Relaxed structures from a DFT study of the aqueous cleavage of the Si-H bond of Si-H at a corner of a ten-atom cage cut from silicon and capped with H, as on a (111) face (a cluster model of silicon) by NH2O⁻; 3 further explicit waters

They can include metastable forms and fragments. Learned potentials proposed many of the starting structures.

The reactants' complex (24 H, 1 N, 4 O and 10 Si atoms, charge -1, singlet), relaxed in B3LYP-D4 in a continuum of water:
39
pbc="F F F"
Si 1.603 1.217 3.304
Si 3.442 0.978 1.865
Si 3.126 2.355 -0.01
Si 1.164 1.725 -1.135
Si -0.644 1.981 0.338
Si -0.362 0.571 2.194
Si -0.124 -1.681 1.577
Si 1.647 -1.901 0.053
H 1.77 -3.321 -0.387
Si 3.611 -1.258 1.17
Si 1.412 -0.505 -1.819
O -2.543 -1.092 -1.421
N -2.742 -0.263 -2.566
O -1.553 -3.361 -2.094
O -4.176 -0.491 0.461
O -4.763 1.351 -1.697
H 1.496 2.635 3.747
H 1.8 0.375 4.518
H 4.692 1.379 2.576
H 4.295 2.236 -0.926
H 3.029 3.777 0.424
H 0.973 2.599 -2.33
H -0.665 3.392 0.82
H -1.933 1.718 -0.35
H -1.525 0.719 3.118
H -1.391 -2.228 1.028
H 0.216 -2.465 2.799
H 3.832 -2.134 2.355
H 4.785 -1.412 0.266
H 2.649 -0.614 -2.643
H 0.268 -0.927 -2.67
H -2.96 -0.876 -3.361
H -1.837 0.16 -2.803
H -0.684 -3.177 -2.478
H -1.924 -2.442 -1.824
H -3.5 -0.721 -0.285
H -3.66 -0.043 1.146
H -4.015 0.833 -2.133
H -4.809 0.91 -0.826

The products' complex (24 H, 1 N, 4 O and 10 Si atoms, charge -1, singlet), relaxed in B3LYP-D4 in a continuum of water:
39
pbc="F F F"
Si 0.141 -0.589 -3.885
Si -0.835 1.476 -3.345
Si 0.846 3.01 -2.773
Si 2.068 2.201 -0.94
Si 3.035 0.143 -1.519
Si 1.35 -1.403 -2.045
Si -0.095 -1.684 -0.213
Si -1.06 0.392 0.325
H 3.318 -1.193 2.52
Si -2.283 1.183 -1.52
Si 0.631 1.918 0.895
O -2.03 0.296 1.708
N -3.111 -0.661 1.557
O -1.87 -2.957 3.037
O 0.239 -1.994 4.139
O -0.932 0.339 4.323
H 1.053 -0.426 -5.051
H -0.921 -1.561 -4.266
H -1.605 1.989 -4.516
H 1.758 3.215 -3.932
H 0.234 4.325 -2.433
H 3.137 3.177 -0.579
H 3.87 -0.365 -0.397
H 3.921 0.33 -2.702
H 1.967 -2.716 -2.396
H 0.665 -2.215 0.949
H -1.149 -2.674 -0.568
H -2.93 2.479 -1.171
H -3.354 0.22 -1.894
H 0.023 3.226 1.266
H 1.398 1.413 2.065
H -3.897 -0.215 2.037
H -0.991 -2.595 3.447
H -1.593 -3.591 2.361
H 2.671 -0.982 2.178
H 0.952 -1.907 3.49
H -2.819 -1.462 2.139
H -1.357 0.417 3.446
H -0.448 -0.554 4.266

An intermediate (24 H, 1 N, 4 O and 10 Si atoms, charge -1, singlet), relaxed in B3LYP-D4 in a continuum of water:
39
pbc="F F F"
Si 4.145 0.762 -0.262
Si 3.345 -0.615 -1.98
Si 2.221 0.819 -3.453
Si 0.312 1.621 -2.353
Si 0.956 2.869 -0.476
Si 2.298 1.569 0.938
Si 1.089 -0.256 1.791
Si -0.258 -1.324 0.185
H -0.54 -2.781 0.436
Si 1.779 -2.122 -1.071
Si -1.056 -0.183 -1.716
O -1.889 -0.906 1.066
N -2.125 -1.547 2.317
O -4.779 -1.119 2.931
O -2.571 1.684 1.514
O -4.452 -1.222 0.059
H 5.023 -0.003 0.67
H 4.957 1.896 -0.794
H 4.505 -1.238 -2.69
H 1.794 0.093 -4.684
H 3.084 1.954 -3.891
H -0.463 2.507 -3.275
H 1.694 4.092 -0.902
H -0.256 3.331 0.264
H 2.769 2.418 2.074
H 2.094 -1.216 2.337
H 0.319 0.238 2.975
H 1.402 -3 -2.234
H 2.605 -3.04 -0.212
H -2.447 0.346 -1.605
H -1.073 -1.139 -2.865
H -1.427 -1.193 2.983
H -1.915 -2.545 2.191
H -3.794 -1.254 2.789
H -4.867 -0.196 3.213
H -2.288 0.755 1.317
H -1.84 2.237 1.199
H -4.855 -1.191 0.949
H -3.495 -1.102 0.265

An intermediate (24 H, 1 N, 4 O and 10 Si atoms, charge -1, singlet), relaxed in B3LYP-D4 in a continuum of water:
39
pbc="F F F"
Si 4.284 0.783 0.062
Si 3.01 -0.391 1.645
Si 1.772 1.133 2.932
Si 0.351 2.381 1.543
Si 1.643 3.549 -0.03
Si 2.868 2.029 -1.333
Si 1.389 0.574 -2.432
Si 0.116 -0.592 -0.842
H -4.226 -0.904 -1.128
Si 1.535 -1.851 0.545
Si -1.136 0.95 0.417
O -0.882 -1.59 -1.784
N -1.754 -2.439 -1.003
O -2.982 -0.137 -3.182
O -4.683 -1.429 1.232
O -2.3 -2.799 1.793
H 5.083 -0.175 -0.753
H 5.232 1.696 0.758
H 3.915 -1.178 2.532
H 0.97 0.398 3.949
H 2.7 2.049 3.653
H -0.425 3.353 2.368
H 0.758 4.365 -0.907
H 2.579 4.474 0.667
H 3.677 2.765 -2.347
H 0.485 1.346 -3.329
H 2.155 -0.393 -3.267
H 2.304 -2.816 -0.29
H 0.761 -2.625 1.551
H -2.01 0.262 1.402
H -1.996 1.753 -0.493
H -1.758 -3.327 -1.514
H -2.697 -2.023 -1.119
H -2.125 -0.553 -2.974
H -3.536 -0.4 -2.385
H -5.484 -1.975 1.225
H -4.513 -1.212 0.249
H -3.172 -2.354 1.689
H -1.903 -2.698 0.898

A reactant or product on its own (17 H, 1 N, 1 O and 10 Si atoms, singlet), relaxed in B3LYP-D4 in a continuum of water:
29
pbc="F F F"
N 1.221 2.572 3.197
O 0.93 2.858 1.807
Si 0.487 1.464 0.955
Si 2.209 -0.138 0.929
Si 1.569 -1.941 -0.435
Si 1.156 -1.175 -2.614
Si -0.566 0.419 -2.581
Si -2.516 -0.551 -1.706
Si -2.111 -1.315 0.476
Si -0.389 -2.91 0.425
Si -1.462 0.487 1.837
Si 0.077 2.227 -1.228
H 0.603 3.202 3.719
H 2.168 2.936 3.337
H 3.459 0.476 0.401
H 2.488 -0.635 2.304
H 2.662 -2.957 -0.458
H 2.392 -0.569 -3.182
H 0.764 -2.319 -3.483
H -0.824 0.913 -3.965
H -3.617 0.453 -1.696
H -2.941 -1.69 -2.567
H -3.35 -1.933 1.031
H -0.136 -3.423 1.8
H -0.796 -4.062 -0.427
H -1.225 -0.004 3.223
H -2.554 1.499 1.89
H 1.307 2.861 -1.781
H -1.002 3.255 -1.208
